{"compound": "C4H6Se", "space_group": "C2/c", "method": "SCAN+rVV10", "calculated minimum direct band gap [eV]": 1.821}
{"compound": "RbLiIrF6", "space_group": "P312", "method": "DFT-PBEsol", "D_calc [g/cm^3]": 4.446, "avg. NN distance r_NN [Å]": 2.050, "lattice constant a [Å]": 5.302, "c [Å]": 6.115, "average Ir-site bond length (6 nearest neighbors) [Å]": 1.945}
{"compound": "PuIr3B2", "space_group": "P6/mmm", "method": "r2SCAN+SOC", "DOS within ~0.2 eV of E_F [states/eV per atom]": 0.590, "maximum spin magnetic moment on a single atom [Bohr magnetons]": 5.109, "magnitude of the largest atomic orbital magnetic moment [Bohr magnetons]": 1.833}
{"compound": "Mn2Pb3Se3Te2", "space_group": "R-3m", "method": "hybrid DFT (HSE06)", "magnetization M [μB/atom]": 1.0}